When Rh on Ti's site in TiSi (Pnma) is calculated with RPBE on r2SCAN geometries (remark: not checked against measurements), the solution energy of Rh relative to bulk Rh and bulk Ti is 1.24 eV. We ran optB86b-vdW on r2SCAN geometries on a Mg_{Ti} center in TiRu (Pm-3m, no. 221) (remark: not checked against measurements; may not be converged with the cell's size) and found that its solution energy of Mg relative to bulk Mg and bulk Ti is 0.89 eV. We ran RPBE on r2SCAN geometries on a Ptᵢ center in Ti₃SiC₂ (titanium silicocarbide) (P6₃/mmc, no. 194) (remark: not checked against measurements) and found that its Pt defect formation energy (reference: elemental bulk Pt) is 0.03 eV. When an extra Rh atom in amorphous Ga2O3 (charge -1, Fermi level at mid-gap, mean over cells' lowest sites) is calculated with PBEsol on r2SCAN geometries (remark: not checked against measurements; a learned potential made the glass; charge or spin leaves the guest in some cells; this method may prefer other sites), the formation energy in the Rh-rich limit (bulk Rh reference) is 3.02 eV and the solution energy with a gas-phase Rh atom as reference is -3.65 eV. When Ga on Al's site in Ti2AlC (P63/mmc) is calculated with PBEsol on r2SCAN geometries (remark: not checked against measurements), the solution energy of Ga relative to bulk Ga and bulk Al is -0.25 eV. We ran r2SCAN+rVV10 on rescaled r2SCAN geometries on a Sᵢ center in TaN (tantalum mononitride) (P-6m2, no. 187) (most stable configuration, S on the site of a displaced N atom, 6 Ta and 4 N neighboring S, host N left off lattice positions, relative to S₂ gas) (remark: not checked against measurements; the small cell strains the interstitial, raising its energy) and found that its dissolution energy neglecting zero-point vibrations is 6.05 eV and its heat of solution with the ZPE correction calculated in r2SCAN is 6.12 eV. We ran DFT (r2SCAN) on an extra Ir atom in amorphous SiO2 of low density (charge 0, mean over cells' lowest sites) (remark: not checked against measurements; the glass is a bond-switching model) and found that its formation energy in the Ir-rich limit (bulk Ir reference) is 4.57 eV and its solution energy with a gas-phase Ir atom as reference is -2.54 eV. When Al-site Bi in RuAl (#221) is calculated with RPBE on r2SCAN geometries (remark: not checked against measurements), the solution energy of Bi relative to bulk Bi and bulk Al is 2.94 eV. We ran DFT (r2SCAN) on an Auᵢ center in NbB₂ (niobium diboride) (P6/mmm, no. 191) (remark: not checked against measurements; the ideal crystal is unstable in this method; it pushes an atom of B off its site) and found that its Au defect formation energy (reference: elemental bulk Au) is 8.96 eV. We ran RPBE on r2SCAN geometries on a Pt_{B} center in TiB₂ (titanium diboride) (P6/mmm, no. 191) (chemical-potential range limited by precipitation of the pure elements or by vacancies forming spontaneously, without other compounds as competing phases) (remark: not checked against measurements; may not be converged with the cell's size) and found that its heat of solution of bulk platinum at the Ti-rich limit is 3.78 eV and its heat of solution of bulk platinum at the B-rich limit is 5.33 eV. We ran optB86b-vdW on r2SCAN geometries on a La_{Mo} center in Mo (molybdenum) (Im-3m, no. 229) (remark: not checked against measurements) and found that its La defect formation energy (reference: elemental bulk La) is 2.75 eV. When C bound to the W vacancy in WN (tungsten mononitride) (Pm-3m, no. 221) (C–W coordination number 5, E_f(V_W) included, reference states: diamond and elemental W) is calculated with PBEsol on rescaled r2SCAN geometries (remark: not checked against measurements), the dissolution energy neglecting zero-point vibrations is 3.74 eV. When a Cu_{Os} center in AlOs (Pm-3m, no. 221) (chemical-potential range limited by precipitation of the pure elements or by vacancies forming spontaneously, without other compounds as competing phases) is calculated with RPBE on r2SCAN geometries (remark: not checked against measurements), the heat of solution of bulk copper at the Os-rich limit is 0.08 eV and the heat of solution of bulk copper at the Al-rich limit is -0.65 eV. We ran DFT (r2SCAN) on a Sc_{Ti} center in TiSi₂ (titanium disilicide) (Fddd, no. 70) (chemical-potential range limited by precipitation of the pure elements or by vacancies forming spontaneously, without other compounds as competing phases) (remark: not checked against measurements) and found that its heat of solution of bulk scandium at the Ti-rich limit is 0.89 eV and its heat of solution of bulk scandium at the Si-rich limit is -0.70 eV. We ran HSE06 on r2SCAN geometries on Ir_i in a-SiOCN:H (11% H) (charge state q = 0, lowest-energy site per supercell, averaged over supercells) (remark: not checked against measurements; the glass is a bond-switching model) and found that its solution energy with a gas-phase Ir atom as reference is -3.85 eV. When a La_{Ta} center in Ta₄N₃ (I4/mmm, no. 139) (B1-derived structure with ordered vacancies, energetically preferred inequivalent site) is calculated with PBEsol on r2SCAN geometries (remark: not checked against measurements), the solution energy of La relative to bulk La and bulk Ta is 1.60 eV.